Simulation summary

Compound; Space group; System; Method; Remark; Result
cubic ZnLa₃O; Pm3̄m; -; HSE06; -; mean atomic volume 25.5 Å^3/atom
hexagonal LaCuTe; P6̄m2; -; SG4; -; formation enthalpy -0.84 eV per atom
trigonal LuInGa₂N₄; P3m1; -; PET-OMat-S (machine-learned potential); -; mean atomic volume 14.1 Å^3/atom
fluorite-type PtIn₂; -; biaxial ε_∥ = +2.4%, (111) plane; r2SCAN; -; "average DOS within approximately ±0.2 eV of the Fermi level 0.371 states/eV per atom; mean Fermi velocity ⟨v_F⟩ 11.60 10⁵ m/s; mean in-plane stress σ_∥ (positive = tensile) 3.274 GPa"
monoclinic N₃SO₂F; Cc; 1.5 GPa; rev-vdW-DF2; -; calculated band gap 4.43 eV
tetragonal Mg₂AgAlS₄; I4̄2m; -; PET-OMAD-S+D3(BJ) (machine-learned potential); -; bulk modulus B_0 67 GPa
orthorhombic GaSb₄P₂As₃; Imm2; -; r2SCAN+rVV10; doubtful: it includes the strain energy of another functional's geometry; formation enthalpy 0.24 eV per atom
orthorhombic Ga₄NAs₃; Pmm2; -; SOGGA; -; average DOS within approximately ±0.2 eV of the Fermi level 0.042 states/eV per atom